Simulation summary

1. hafnium zirconate (Pc, #7), O–Ta defect pair (O_i–Ta_Hf), polar orthorhombic phase, Hf and Zr in alternate (001) planes, charge -2, spin 1/2, about C1 symmetry, nucleus: Hf with 8 O at 2.10 to 2.59 Å, 3.32 Å from the atom with the most spin: HSE (remark: hardly checked against measurements for such a metal; the isotropic part lacks core polarization) ¹⁷⁷Hf Fermi contact hyperfine interaction -6.72 MHz, dipolar ¹⁷⁷Hf hyperfine coupling constant T (A∥ = a_iso + 2T) 0.97 MHz
2. monoclinic hafnium(IV) oxide, Sc–F defect pair (Sc_Hf–F_O), charge +1, spin 1/2, on the O site with 3 Hf at a mean 2.08 Å, about C1 symmetry, nucleus: Hf with 7 O at 2.04 to 2.23 Å, 2.23 Å from the atom with the most spin: DD-PBE0 on HSE06 geometries (remark: the isotropic part lacks core polarization) ¹⁷⁷Hf Fermi contact hyperfine interaction -14.2 MHz, dipolar ¹⁷⁷Hf hyperfine coupling constant T (A∥ = a_iso + 2T) -0.62 MHz